formula; symmetry; system; theory; remark; result; measured
CoNiSi4; P4/mmm; +2% biaxial strain in the (001) plane; PBEsol; -; "lattice parameter a 3.843 Å; cell parameter along the c axis 5.223 Å; density 4.950 g/cm³; ⟨dNN⟩ 2.317 Å; shortest Co nearest-neighbour distance 2.314 Å; longest Co bond length in the first coordination shell 2.314 Å"; -
NaTaO3; P4/mbm; P = 8 GPa; HSE06; -; calculated E_gap 3.88 eV; NaTaO3 (orthorhombic, Pnma) at ambient pressure: band gap = 4.1 eV (direct)
NiZnVO4; Cmcm; -; r²SCAN; -; largest local spin magnetic moment μ_spin 1.580 μB; -
CuAu-type In0.5Ga0.5As; -; [110] axis strained uniaxially by +1.5%; PBE+D3(BJ); without LO-TO splitting; ω_max(Γ) 240 cm^-1; -
B3V3N8; P-6; -; PBE; doubtful: it includes the strain energy of another functional's geometry; enthalpy of formation -0.50 eV atom⁻¹; -
MgCu3O4; P3m1; -; MACE-MPA-0 (machine-learned potential); -; volume per atom 11.8 A^3/atom; -
ordered Hf0.5Zr0.5NbO4; Pmm2; (001) biaxial strain, ε = +1.5%; MACE-MPA-0 (machine-learned potential); -; "strain energy Es 8.227 meV per atom; mean in-plane stress (negative in compression) 7.720 GPa"; -
D022 TiAl3; -; -; PBE; -; "electronic DOS in a window of about ±0.2 eV centered on the Fermi energy 0.436 states/eV per atom; avg. Fermi velocity vF 4.610 10⁵ m/s"; -
ordered Sc0.8Al0.2N; C2/m; (010) biaxial strain, ε = -2%; PET-OMat-S (machine-learned potential); -; "strain energy Es 12.99 meV per atom; mean in-plane stress (negative in compression) -9.758 GPa"; -
NiBi4; P4/nbm; -; PBE; -; electronic DOS g(EF) 0.508 states/eV per atom; -
TiSnS4; P-3m1; -0.8% biaxial strain in the (0001) plane; LDA; -; "strain energy Es 1.430 meV per atom; mean in-plane stress (negative in compression) -1.504 GPa"; -
CaNi2O4; Cmcm; -; PET-OMat-S (machine-learned potential); -; volume per atom 10.4 A^3/atom; -
Ca2Au2Pb; P4/mbm; [110] axis strained uniaxially by +1%; PBE; doubtful; strain energy Es 0.630 meV per atom; -
In2NP; P3m1; -; PBEsol; -; electronic DOS in a window of about ±0.2 eV centered on the Fermi energy 0.129 states/eV per atom; -
ZrO2; P42/nmc; -; LDA; -; "minimum optical phonon frequency ω_min at the Γ point (imaginary modes negative) 144.9 cm^-1; average ε∞ 5.612; polarization-averaged long-wavelength refractive index 2.369; refractive index difference ne − no -0.108"; "electronic permittivity = 4.9 (tetragonal, average over directions); ZrO2 (baddeleyite, P21/c): size of the birefringence = 0.07 (greatest minus least index); ZrO2 (tetragonal, P42/nmc): refractive index = 2.05 (film, visible region, approximate)"
ordered Cd0.25Zn0.75S0.75Se0.25; P3m1; -; HSEsol; -; calculated minimum vertical band gap 2.534 eV; -
PdSe2; Pa-3; -; PW91; -; electronic DOS in a window of about ±0.4 eV centered on the Fermi energy 0.563 states/eV per atom; -
ordered MoS0.5Te1.5; P3m1; -; rVV10; doubtful: the gap is so narrow that the bands may be crossed or inverted; calculated E_gap 0.08 eV; -
Ti7NiSi8; Cm; -0.8% biaxial strain in the (100) plane; PBEsol; -; volume per atom 14.1 A^3/atom; -
FeNi3Si2; P-3m1; P = 3 GPa; MACE-MPA-0 (machine-learned potential); -; volume per atom 10.7 A^3/atom; -
ordered Ge0.5Si2.5N4; Pm; (010) biaxial strain, ε = +0.8%; HSE06@PBE; -; calculated E_gap 5.65 eV; -
HfZrTi4N6; C2/m; -; r²SCAN; -; "shortest Zr nearest-neighbour distance 2.243 Å; longest Zr bond length in the first coordination shell 2.245 Å"; -
Ba2NI; R-3m; -; SevenNet-0 (machine-learned potential); without LO-TO splitting; ω_max(Γ) 285 cm^-1; -
beta-GaAlO3; C2/m; [010] axis strained uniaxially by +3%; MACE-MPA-0+D3(BJ) (machine-learned potential); -; volume per atom 10.3 A^3/atom; -